DFT results

Task: estimate the DFT (PBEsol) result for a sheet of GeSb2Te4 (remark: doubtful).
Answer: electron affinity 4.91 eV

Q: What does r2SCAN meta-GGA give for the (100) surface of NaAlGe [P4/nmm] (8.3 Å film)?
A: The electron affinity is 3.12 eV.

Q: What does HSE06 hybrid DFT give for the (0001) surface of corundum-type In2O3 [R-3c] (4.8 Å film)?
A: The electron affinity is 3.90 eV.
Experiment gives In2O3 (Ia-3) an electron affinity of 4.5 eV.

Q: What does DFT (PBE) give for clinopyroxene magnesium metagermanate(001) [#15] (10.3 Å thick layer)?
A: The electron affinity is 4.48 eV.

Q: What does DFT (PBE) give for a thin film exposing the (11-20) face of titanium(II) oxide (≈8 Å thick, Ti → Si substitution at the outermost Ti sites)?
A: The electron affinity is 3.93 eV.

Task: estimate the DFT (PBEsol) result for zinc-blende mercury(II) sulfide(110) (6.2 Å thick layer).
Answer: electron affinity 4.69 eV

Task: estimate the DFT (PBEsol) result for alpha-copper indium selenide(110) (6.1 Å thick layer).
Answer: electron affinity 4.53 eV
Experimentally, CuInSe2 (chalcopyrite, I-42d) has an electron affinity of 4.58 eV (300 K).

Q: What does DFT (PBEsol) give for Pb4SSeTe2(010) [#12] (4.4 Å thick layer)?
A: The electron affinity is 3.43 eV.